{"formula": "a free-standing (100) film of 6 cation layers cut from monoclinic (P21/c) ZrO2", "case": "with 1 H2O taken up on each face per 28 Å² cell", "xc": "r²SCAN+rVV10", "remark": "not checked against measurements", "relative change in interlayer spacing from the bulk value for cation layers 1 and 2 (layer 1 at the surface, mean of the two faces) [%]": 0.3, "relative change in interlayer spacing from the bulk value for cation layers 2 and 3 (layer 1 at the surface, mean of the two faces) [%]": 0.2, "relative change in interlayer spacing from the bulk value for cation layers 3 and 4 (layer 1 at the surface, mean of the two faces) [%]": -0.1}
{"formula": "Pca2_1 HfO2 (100) slab in vacuum (6 cation layers)", "case": "polar axis: c, adsorbate: O as peroxide, atoms added per face per cell: 2, cell area: 25 Å²", "xc": "r²SCAN+rVV10", "remark": "not checked against measurements", "relative change in interlayer spacing from the bulk value for cation layers 1 and 2 (layer 1 at the surface, mean of the two faces) [%]": 0.4, "relative change in interlayer spacing from the bulk value for cation layers 2 and 3 (layer 1 at the surface, mean of the two faces) [%]": 0.5, "relative change in interlayer spacing from the bulk value for cation layers 3 and 4 (layer 1 at the surface, mean of the two faces) [%]": 0.3}